Formula	Symmetry	Method	Remark	Mixing enthalpy with respect to R3m Al2NP and R3m Ga2NP [meV atom⁻¹]
Ga2Al4N3P3	Cm	DFT (r2SCAN)	doubtful: it includes the strain energy of another functional's geometry	-2.540